Simulation summary

We ran GGA-PBEsol on Ga2IrSc (Cmcm, No. 63) (under uniaxial strain of +3% in the [010] direction, other dimensions fixed) and found that its lowest optical phonon at the zone centre (negative if imaginary) is 61.40 cm⁻¹.
We ran SOGGA on PbMn2O6 (P-31m) (remark: not the ground state) and found that its magnetic moment is 0.64 μB/atom.
We ran PET-OMat-S (machine-learned potential) on C9Si (R3m, No. 160) and found that its bulk modulus is 344 GPa.
When PbSnSi2Te6 (P312, No. 149) is calculated with r2SCAN+rVV10 (remark: without LO-TO splitting), the highest zone-center phonon is 468 cm-1.
We ran GGA-PBEsol on Al7AuLa2 (P-4m2, No. 115) and found that its lowest optical phonon at the zone centre (negative if imaginary) is 23.70 cm⁻¹.
When MoIr5Al4 (P4/mmm) is calculated with HSE, the density of states within about 0.2 eV of the Fermi level is 0.125 states/eV per atom.
When Ag5Sn (C2) (-2% biaxial strain in the (100) plane) is calculated with r2SCAN+SOC, the density of states within about 0.2 eV of the Fermi level is 0.267 states/eV per atom.
When NiC2N2SeS (Cm) (-1.5% uniaxial strain along [010]) is calculated with HISS, the calculated band gap is 2.92 eV.
We ran GGA-PBEsol on LiScCaS3 (C2/m, No. 12) and found that its formation energy is -1.93 eV/atom.
We ran AM05 on Zr2ZnC (P63/mmc) (remark: doubtful: it includes the strain energy of another functional's geometry) and found that its formation energy is -0.53 eV/atom.
When Zr2Hf2CN3 (P4mm, No. 99) is calculated with PET-OMat-S (machine-learned potential), the bulk modulus is 234 GPa.
We ran GGA-PBEsol on cubic perovskite BaSiO3 and found that its lowest optical phonon at the zone centre (negative if imaginary) is 67.68 cm⁻¹.
When RuNb2Ti2 (R-3m, No. 166) is calculated with HISS, the bulk modulus is 176 GPa.
When Al2Ru3Mo (P4/mmm, No. 123) is calculated with HSE12s, the density of states within about 0.2 eV of the Fermi level is 0.372 states/eV per atom, the shear modulus (Hill average) is 121.3 GPa, the Young's modulus (Hill average) is 313.9 GPa, the elastic constant C11 is 366.2 GPa, the elastic constant C12 is 203.9 GPa and the elastic constant C13 is 176.1 GPa.
We ran GGA-PBEsol on CuIr2Y2 (Immm, No. 71) and found that its formation energy is -0.62 eV/atom.
We ran r²SCAN on Ba2GeAl (R3m) and found that its density of states within about 0.2 eV of the Fermi level is 0.734 states/eV per atom, its mean Fermi velocity is 3.250 10⁵ m/s, its Drude plasma energy (mean over directions) is 2.585 eV, its Drude plasma energy (in the basal plane) is 2.824 eV, its Drude plasma energy (along c) is 2.022 eV and its resistivity times mean free path, ρλ (mean over directions) is 27.72 10⁻¹⁶ Ω m².